Computed values

According to ωB97M-V//ωB97X-D3(BJ), gaseous RuCl2 (name: ruthenium dichloride) has a Ru 4d share of the extra electron's orbital in the relaxed anion of 57 %, a Ru 5s share of the extra electron's orbital in the relaxed anion of 36 %, a Cl 3p share of the extra electron's orbital in the relaxed anion of 6 % and a root-mean-square radius of the extra electron's orbital in the relaxed anion of 1.6 Å.

At the ωB97M-V//ωB97X-D3(BJ) level, gaseous RuF6 (name: ruthenium hexafluoride) shows a Ru 4d share of the extra electron's orbital in the relaxed anion of 51 %, a F 2p share of the extra electron's orbital in the relaxed anion of 46 % and a root-mean-square radius of the extra electron's orbital in the relaxed anion of 1.4 Å.

According to ωB97M-V//ωB97X-D3(BJ), gaseous Ru(dmae)2 (name: bis(2-dimethylaminoethoxo)ruthenium) has a Ru 4d share of the extra electron's orbital in the relaxed anion of 72 %, a Ru 5s share of the extra electron's orbital in the relaxed anion of 18 % and a root-mean-square radius of the extra electron's orbital in the relaxed anion of 1.7 Å.

At the ωB97M-V//ωB97X-D3(BJ) level, gaseous Ru(tBu-dad) (name: (1,4-di-tert-butyl-1,4-diazabutadiene)ruthenium) shows a Ru 4d share of the extra electron's orbital in the relaxed anion of 84 %, a C 2p share of the extra electron's orbital in the relaxed anion of 7 %, a Ru 5s share of the extra electron's orbital in the relaxed anion of 4 %, a N 2p share of the extra electron's orbital in the relaxed anion of 4 % and a root-mean-square radius of the extra electron's orbital in the relaxed anion of 1.4 Å.

According to ωB97M-V//ωB97X-D3(BJ), gaseous RuO2I2 (name: diiododioxoruthenium) has a Ru 4d share of the extra electron's orbital in the relaxed anion of 47 %, a O 2p share of the extra electron's orbital in the relaxed anion of 47 %, a I 5p share of the extra electron's orbital in the relaxed anion of 4 % and a root-mean-square radius of the extra electron's orbital in the relaxed anion of 1.6 Å.

According to ωB97M-V//ωB97X-D3(BJ), gaseous RuFCl (name: chlorofluororuthenium) has a Ru 4d share of the extra electron's orbital in the relaxed anion of 51 %, a Ru 5s share of the extra electron's orbital in the relaxed anion of 43 % and a root-mean-square radius of the extra electron's orbital in the relaxed anion of 1.6 Å.

At the ωB97M-V//ωB97X-D3(BJ) level, gaseous RuI(CO)2 (name: dicarbonyliodoruthenium) shows a Ru 4d share of the extra electron's orbital in the relaxed anion of 79 %, a Ru 5s share of the extra electron's orbital in the relaxed anion of 17 % and a root-mean-square radius of the extra electron's orbital in the relaxed anion of 1.3 Å.